First-principles data

At the r2SCAN+rVV10 level, CH4 adsorbate on a clean wurtzite ZnO(10-10) slab (undissociated, 0.75 molecules/nm²) shows an adsorption energy E_ads (negative = exothermic) of -0.32 eV.
According to ωB97X-D3(BJ), the gas-phase oxidative addition MoCp(CO)(NO) + NH3 → MoH(NH2)Cp(CO)(NO) has a d(N–H) of the reacting bond in the second reactant of 1.01 Å, a Mayer bond order (MBO) of the reactive N–H bond in the second reactant of 1.00 and a charge on the nitrogen centre in the second reactant by Hirshfeld partitioning of -0.33 e.
According to r2SCAN+rVV10, CO2 on the clean TiN(111) surface, Ti-terminated (undissociated, 1.08 molecules/nm²) (remark: the slab's magnetism is unchecked; the slab's magnetism is probably much exaggerated; at best metastable, as a reacted form is lower in r2SCAN+rVV10) has a net atoms-in-molecules (Bader) charge on the adsorbate of -1.95 e, an adsorption-induced work function change of 0.01 eV and a modulus of the adsorbate's Hirshfeld-projected spin magnetic moment of 0.01 μ_B.
At the DFT-HSE06 level, an O vacancy with added H and OH near the interface of HfO2/SiO2 on Si0.75Ge0.25(001) strained to Si (on the amorphous SiO2 side, 0.1 Å from interface 1 between SiO2 and the top (001) face of Si0.75Ge0.25) (remark: one site in one model) shows a total spin magnetic moment (q = 0) of 0.00 μ_B.
According to DFT-r2SCAN, amorphous indium-zinc oxide (1:3 In:Zn) (defect-free) (remark: such values missed their lab check; a learned potential made the glass) has a mean size of the quadrupole coupling C_Q of ⁶⁷Zn (highest of 4 quenched samples) of 21.1 MHz and a scatter (1σ) of the mean size of the quadrupole coupling C_Q of ⁶⁷Zn (over 4 quenched samples) of 0.6 MHz.
At the RPBE//r2SCAN+rVV10 level, the reaction 1/2 H2(g) → H(surface) on initially bare NiSi(010), in the setting Pnma, whose b is the shortest axis, after adsorbing 7.1 H per nm² (1.13 nm² cell) (remark: not checked against measurements; a rebuilt layer, which a real surface needn't reach; the starting surface has a lower form) shows an avg. reaction energy, zero to current coverage of -0.27 eV and a ΔE_r averaged over the coverage interval starting at 3.5 nm⁻² and ending at this coverage of -0.09 eV.
According to r2SCAN on HSE06 geometries, C on N's site next to interstitial O in β-Si3N4 (P63/m) (charge +2, spin 1/2, on the N site with 3 Si at a mean 1.73 Å, about C1 symmetry, nucleus: N with 1 C at 1.46 Å and 3 Si at 1.92 to 1.94 Å, 1.46 Å from the atom with the most spin) (remark: in a test radical the isotropic part was over 25% off the all-electron value) has a ¹⁴N isotropic hyperfine coupling constant of 0.53 MHz and a ¹⁴N anisotropic hyperfine constant b (A∥ = a + 2b) of 2.09 MHz.
At the HSE06 on r2SCAN+rVV10 geometries level, a 3-layer stack of MoSi2N4 in AbBcBbA BcCaCcB AbBcBbA stacking (anion positions in capital letters, lowest atomic plane first) (remark: not checked against measurements) shows a site-averaged electrostatic potential difference φ_2 − φ_1 (layers indexed bottom to top) of 125.5 mV and a site-averaged electrostatic potential difference φ_3 − φ_2 (layers indexed bottom to top) of -125.5 mV.
According to transition-state theory on r2SCAN+rVV10, bis(ethylcyclopentadienyl)ruthenium adsorbed on a full inhibitor layer of (dimethylamino)trimethylsilane (bound by SiMe3(NMe2) + H* → SiC3H9* + C2H7N; 2.5 per nm²), less one molecule per cell, on disordered RuO2 layer on Ru(0001), with 3.8 OH per nm² (a model of ruthenium's native oxide) (supercell area 1.57 nm², p_gas = 10 Pa) (remark: not checked against measurements; one patch of a glass that a learned potential made; with estimated vibrations) has a log10 of the fractional coverage of physisorbed or chemisorbed intact molecules in equilibrium with the gas at 250 °C, not counting reactions of -6.5.
According to rev-vdW-DF2//r2SCAN+rVV10, the reaction [C5H7O2]* + Mo(NMe2)4 → NMe2* + [C5H7O2]Mo(NMe2)3* (Mo(NMe2)4 = tetrakis(dimethylamido)molybdenum) at a full inhibitor layer of acetylacetone (enol) (bound by Hacac + OH* → C5H7O2* + H2O; 3.6 per nm²) on amorphous Al2O3 with 7.2 OH per nm² (1.11 nm² cell) (remark: not checked against measurements; in the adsorbed product the ligand only bridges to the surface; one patch of a glass that a learned potential made; the slab has a lower form) has a reaction energy from the separated reactants to the adsorbed products of 1.48 eV.
According to optB88-vdW//rev-vdW-DF2, surface decomposition of Al(CH3)3I* to Al(CH3)3* + I* on the Al termination of Al3Ta(110) (remark: the same calculation in rev-vdW-DF2 missed its lab check; only an estimate, as no saddle converged) has an activation energy (E_a) relative to the adsorbed reactant state of 0.22 eV.
According to ωB97M-V//r2SCAN+rVV10, the reaction O-SiH(NMe2)2* → O-SiH(NMeCH2)* + HNMe2 (hydrogen transfer between ligands; following O-H* + SiH(NMe2)3 → O-SiH(NMe2)2* + HNMe2; the grafted Si is bonded to one O of the surface) on α-cristobalite SiO2(101) with 4.9 Q3 silanols (single Si-OH) per nm² (slab model with a 1.63 nm² lateral cell) (remark: not checked against measurements; a lower path may exist; other bonds change too) has an E_a,rev (from adsorbed products) of 1.25 eV.
According to PBEsol on r2SCAN geometries, one impact of a neutral 50 eV Ar atom on p(2×2) buckled-dimer model of the bare Si0.5Ge0.5(100) surface (incident at 75° from the normal, on a line that passes 1.98 Å from Ge at the top and 1.95 Å from Si 0.9 Å below the top, slab at 0 K, at the moment of the greatest force on the projectile) (remark: not checked against measurements; one trajectory, not a mean) has a potential energy with respect to the substrate at rest and the projectile at infinite separation of 3.65 eV.
According to PBE0-D3(BJ)/SMD//B3LYP-D4, Si-N bond breaking in silicon nitride (modeled by the cluster Si(NH2)3-NH2) by an aqueous HF/HOAc etchant (reactants plus 3 explicit H2O, preformed etchant complex conc. 1 M, associative mechanism) (remark: this method missed its lab check; in ωB97M-V/SMD it lies below a neighboring minimum, so is no barrier from that side) has a Gibbs free energy of the second transition state (H transfer) relative to the separated reactants at 25 °C of -58.9 kJ mol⁻¹, a free energy of the Si–O bond-forming transition state TS3 relative to the isolated reactants at 25 °C of -40.7 kJ mol⁻¹ and a ΔG_TS4 relative to the sum of the isolated reactants (H transfer, T = 25 °C) of -53.9 kJ mol⁻¹.
According to ωB97M-V//ωB97X-D3(BJ), dissociative electron attachment to gas-phase GeClBr2 yielding GeBr2⁻ + Cl (remark: not checked against measurements) has a thermochemical threshold at 0 K of 0.39 eV.
According to DFT-HSE06, interstitial H in amorphous In-Ga-Zn oxide (In:Ga:Zn = 1:3:2) (168-atom sample no. 3) (remark: a learned potential made the glass; not checked against measurements; the RPA puts such levels lower in energy) has a position of the (+1/-1) defect level below the bottom of the conduction band (energetically most favourable site for each charge, hydride centres only at -1) of -0.86 eV and a thermodynamic (+1/-1) level measured downwards from the conduction band minimum, with the site optimized separately for each charge state of -0.56 eV.